| compound | space group | system | measured | functional | calculated electronic band gap [eV] |
|---|---|---|---|---|---|
| Ni4GeSi3 | Pm | +2% biaxial strain in the (001) plane | - | DFT-PBEsol | 0.00 |
| tetragonal YSc₂In₂N₅ | I4mm, tetragonal | - | - | DFT-HSE06 | 1.71 |
| monoclinic TaTiPd₂Si₄ | Pm, monoclinic | at 5 GPa | - | DFT (LDA) | 0.00 |
| orthorhombic ScBN₂ | Pmmn, orthorhombic | - | - | rev-vdW-DF2 | 0.00 |
| monoclinic InGa₂Al₃As₆ | Cm, monoclinic | - | - | B3LYP | 2.01 |
| hexagonal MoC | P6₃/mmc, hexagonal | - | MoC (NaCl type, Fm-3m): band gap = 0 eV (a metal, no gap) | SCAN | 0.00 |
| w-BN | - | -0.8% uniaxial strain along [11-20] | unstrained BN (hexagonal, P63/mmc): band gap = 5.8 eV (298 K) | DFT (LDA) | 5.00 |
| orthorhombic RuPd₂Co₃Si₃ | Amm2, orthorhombic | - | - | LDA (VWN) | 0.00 |